DFT results

a-InGaZnO4 (cooling rate 3 K/ps), Ga atom (bonded to 4 O at 1.82 to 1.85 Å), quenched sample no. 3, free of defects by r²SCAN with semicore states (remark: such values missed their lab check; a learned potential made the glass; the sign means little, as η is near 1) -> quadrupole coupling C_Q of ⁷¹Ga -10.3 MHz